Simulation summary

Within PBE0-D3(BJ)//ωB97X-D3(BJ), the gas-phase ion-pair formation e⁻ + IrCp(CO)(CNMe) → Ir(CO)(CNMe)⁺ + Cp⁻ + e⁻ (CNMe: methyl isocyanide) (remark: not checked against measurements; a ground state's spin is unsure) is found to have a thermochemical onset at 0 K of 9.58 eV.
Within DFT (r2SCAN), the Σ11 (113)[1-10] symmetric tilt grain boundary in CsCl-type NiAl is found to have a shortest Al–Al interatomic distance of 2.63 angstrom, a minimum Al–Ni separation of 2.30 angstrom and a shortest Ni–Ni interatomic distance of 2.44 angstrom.
Within DFT (r2SCAN), the V_N–V_Si pair in beta-Si3N4 (lowest-energy configuration for each charge state) (remark: not checked against measurements) is found to have a relaxation volume in charge state -3 with the Fermi level at the valence band maximum of -1.0 Å3, a relaxation volume ΔV_rel of the -3 charge state, Fermi energy at the conduction band edge of -7.9 Å3, a dΔE_f/dε for (001) in-plane biaxial strain (positive in tension), q = -3, εF = 0 at the VBM of 132 meV/%, a strain derivative of the defect formation energy for uniaxial stress along [100] (tensile strain positive), charge state -3, EF at the VBM, minimum over defect orientations of -47 meV/% and a strain coefficient of the formation energy (tension positive) for uniaxial loading along [100] with free lateral relaxation, most positive over orientations, charge -3, Fermi level at EV of 93 meV/%.
An O atom (neighbours In at 2.18 Å (which has 6 O), In at 2.21 Å (6 O), In at 2.28 Å (7 O), In at 2.30 Å (6 O)) in amorphous In-Ga-O with In:Ga = 1:1 (pristine, quenched model 4, 1 eV broadening, energies calibrated against the measured ZnO peak) was studied in r2SCAN with a full core hole (remark: such values missed their lab check; a learned potential made the glass), where its E_onset (O K-edge, σ = 0.25 Mb) equals 531.50 eV, its E_centroid (O K-edge XAS, 528–548 eV) equals 537.82 eV, its energy of the 1st of 3 peaks in the oxygen K-edge X-ray absorption spectrum equals 533.0 eV, its O K-edge XAS peak position (peak 2 of 3) equals 537.9 eV and its O K-edge absorption peak energy (3rd of 3 peaks) equals 547.1 eV.
Within r2SCAN+rVV10, a zero-bias (short-circuit) FE-Hf0.5Zr0.5O2(001) (Pca2_1) capacitor with two SrO-terminated SrVO3(001) contacts (8 cation planes thick, ordered alloy, cubic perovskite SrVO3 strained to fit the film, abrupt single-domain model, polarization counted from cubic fluorite) (remark: not checked against measurements) is found to have a lower principal value of the electrode's lattice-mismatch strain when fitted to the film (positive if stretched) of -6.8 % and a principal strain ε_max of the electrode constrained to the film lattice (negative if compressive) of -2.9 %.
Within ωB97X-D3(BJ), gaseous Sb(OH)3⁻ (doublet, anion of: trihydroxoantimony) is found to have a ZPVE of 1.057 eV, a lowest harmonic vibrational frequency of 59 1/cm and a highest harmonic frequency of 3882 1/cm.
A Ga atom (bonded to 4 O; 3.54 Å from the defect) at an O vacancy (charge +2; the missing O was bonded to 2 In and 1 Ga; nearest metals Ga at 1.9 Å, In at 2.4 Å, In at 2.6 Å, Ga at 3.5 Å and Ga at 3.5 Å) in amorphous InGaZnO4 (cooled at 270 K/ps) was studied in HSE06 on r2SCAN geometries (remark: such values missed their lab check; a learned potential made the glass), where its ⁷¹Ga NMR quadrupolar coupling parameter C_Q equals 12.8 MHz.
The Rh_C defect in C (Fd-3m) (charge state +1) was studied in DFT (r2SCAN), where its Rh–C distance to the 4 nearest C neighbors equals 1.82 angstrom and its stretching force constant between rhodium and each of its 4 nearest carbon atoms equals 28.8 eV/Å².
A free-standing [10-10] nanowire (d = 0.61 nm) of Ru (P63/mmc) (longitudinal transport at 300 K, 10 atoms per period) was studied in PBEsol on rescaled r2SCAN geometries (remark: not checked against measurements; functionals differ widely on its moments), where its ballistic Landauer conductance equals 3.15 G₀, its ballistic conductance per unit cross-sectional area equals 0.854 ×10¹⁵ S/m², its conductance per unit cross section relative to bulk in the ballistic limit equals 0.603, its bulk-normalized conductivity (CRTA, same τ as bulk) equals 0.219 and its G↑/(G↑ + G↓) in the ballistic limit (↑ = majority spin) equals 45 %.
CH3C(CH)CH3 adsorbed at the Al-terminated γ-TiAl(110) surface was studied in r2SCAN+rVV10//rev-vdW-DF2 (remark: the same calculation in rev-vdW-DF2 missed its lab check; the slab's lower magnetic state isn't used), where its ΔE_form (ref. CH4(g) and H2(g)) equals 3.42 eV.
Within DFT (r2SCAN), V_O with added F near the a-HfO2/a-InGa3Zn2O8 interface (a-HfO2 side of interface 1, d = 0.2 Å) (remark: one site in one model; shallow levels aren't counted) is found to have a stable charge q between the valence and conduction band edges of a-InGa3Zn2O8 of 1 e.
Within DFT (r2SCAN), a Zn atom (bonded to 4 O at 1.95 to 1.99 Å) in a-In–Ga–Zn–O with cation ratio In:Ga:Zn = 1:1:2 (sample 2, generated by quenching, no defect introduced) (remark: such values missed their lab check; a learned potential made the glass) is found to have a ⁶⁷Zn quadrupolar coupling constant C_Q of -13.3 MHz and an EFG asymmetry parameter η of 0.34.